Computed values

bare TiN(100), bis(acetylacetonato)dicarbonylruthenium adsorbed on a full inhibitor layer of aniline (bound by aniline → C6H6N* + ½ H2; 4.5 per nm²), less one molecule per cell,, 1.78 nm² cell by r2SCAN+rVV10 (remark: not checked against measurements) → E_ads of the molecule (negative = bound) -0.86 eV
bare (101̄0) face of ruthenium, reaction MoCl5 → MoCl4* + Cl* at a full inhibitor layer of aniline (bound by aniline → C6H6N* + ½ H2; 3.3 per nm²), in-plane cell area 0.92 nm² by r2SCAN+rVV10 (remark: not checked against measurements; its electronic state is in doubt; r2SCAN+rVV10's magnetism here may be an artefact; the adsorbed precursor is ionized, so this holds only at about one per cell; the inhibitors move aside, over an unknown barrier) → Ea from the adsorbed state 0.92 eV
amorphous WO3 with 4.1 OH per nm² (a model of tungsten's native oxide), carrying the product of MoF6 → MoF5* + F*, reaction MoF5* + H2 → MoHF4* + HF, in-plane cell area 1.46 nm² by optB88-vdW//r2SCAN+rVV10 (remark: not checked against measurements; a higher saddle may lie on the way; an unconfirmed saddle; one patch of a glass that a learned potential made; the precursor's own reaction is doubtful) → Ea from the adsorbed state 1.73 eV, transition-state energy referenced to the reactants at infinite separation 1.60 eV
bare (111) face of copper, reaction HfCp(NMe2)3 → Hf(C5H5)(NMe2)2* + NMe2* (HfCp(NMe2)3 = (cyclopentadienyl)tris(dimethylamido)hafnium) at a full inhibitor layer of (dimethylamino)dimethyl(octyl)silane (bound by SiMe2(nOct)(NMe2) → SiC12H28N* + ½ H2; 1.3 per nm²), 1.48 nm² surface unit cell, gas-phase pressure of 10 Pa by transition-state theory on r2SCAN+rVV10 (remark: not checked against measurements; an unconfirmed saddle; the product can fall back, so it assumes a further step that takes 1 s; with estimated vibrations) → log10 of the net turnover frequency in s⁻¹ at 150 °C, neglecting competing reactions -36.7, log10 of the net turnover frequency in s⁻¹ at 250 °C, neglecting competing reactions -33.0, log10 of the net turnover frequency in s⁻¹ at 350 °C, neglecting competing reactions -30.4